Q: What does r2SCAN ΔSCF on r2SCAN+rVV10 geometries give for a surface Hf atom (bonded to 6 O, and to O of the adsorbate; 1.8 Å below the adsorbate-free surface's top heavy atom) beside intact adsorbed MoO2Cl2 on hydroxylated (-111) surface of monoclinic HfO2 with 2.3 terminal and 2.3 bridging OH groups per nm² (θ = 0.76 nm⁻²) (remark: its lab check passed, but had no case like this; less sure for a transition metal in a compound)?
A: The XPS chemical shift of Hf 4f7/2 from the substrate component is 0.08 eV, the Hf 4f7/2 XPS shift due to initial-state effects, measured from the substrate's own peak is 0.04 eV and the Hf 4f7/2 final-state shift vs. the substrate line is 0.04 eV.

Q: What does HSE06 on r2SCAN geometries give for an In atom (bonded to 6 O; 3.35 Å from the defect) at an O vacancy holding two H (charge 0; as two H on metals; the missing O was bonded to 2 In, 1 Ga and 1 Zn; nearest metals Ga at 1.7 Å, Zn at 2.0 Å, In at 2.2 Å, In at 2.6 Å and Zn at 3.3 Å) in amorphous InGaZnO4 (cooled at 3 K/ps) (remark: such values missed their lab check, which had only other elements; a learned potential made the glass)?
A: The indium-115 quadrupolar coupling C_Q is 381 MHz.

Q: What does PBEsol give for atomic oxygen adsorbed on the (0001) surface of Ru (elemental ruthenium) (space group P63/mmc, hexagonal) ((01-19) vicinal slab, no reconstruction, alternating A/B steps, avg. terrace width 10.5 Å, coverage: 1 O per 8.1 Å of step, site: fcc at B step (close-packed, triangular microfacet), O-Ru bonds: 2 edge + 1 terrace) (remark: not checked against measurements; on a coarse k-mesh; may be a saddle)?
A: The E − E(most stable step site) is 0.22 eV.

Task: estimate the r2SCAN+rVV10 result for one HCl molecule in amorphous SiO2 (at one cell's bottleneck, in a ring of 9 Si and 9 O atoms, centred 2.05 Å from the nearest atom of the undisturbed glass, closest contact H to O 1.70 Å) (remark: a learned potential made the glass).
Answer: jump distance 5.9 Å, largest net atomic displacement in the glass network on barrier crossing 0.5 Å, single-hop migration barrier from the shallower site (coarser settings) 1.38 eV and activation energy for that single hop out of the deeper well (coarser computational settings) 1.69 eV

Q: What does HSE06 give for a H substitutional on As in zinc-blende indium monoarsenide (remark: this charge state isn't settled)?
A: The minimum H–In interatomic distance in charge state +2 is 2.08 Å and the Δr(H) from the lattice site, q = +2 is 0.98 Å.

Task: estimate the DD-PBE0 on HSE06 geometries result for interstitial F next to interstitial O in diamond cubic Si (space group Fd-3m) (charge 0, spin 1/2, about Cs symmetry, nucleus: F with 1 Si at 1.63 Å, part of the defect, 2.4 Å from the atom with the most spin) (remark: this charge is never the stable one).
Answer: isotropic part of the fluorine-19 hyperfine coupling 218 MHz, anisotropic ¹⁹F hyperfine constant b (A∥ = a + 2b) 29.3 MHz and spin density integrated over the atom's Voronoi cell 0.029 electrons

Q: What does HSE06 give for a H interstitial defect neighboring the O self-interstitial in m-zirconium oxide (charge 0, spin 1/2, about C1 symmetry, nucleus: Zr with 8 O at 2.06 to 2.36 Å, 4.26 Å from the atom with the most spin) (remark: this charge is never the stable one; the isotropic part is numerically unsure by about 3 MHz; the isotropic part lacks core polarization)?
A: The isotropic ⁹¹Zr HFCC is -5.05 MHz.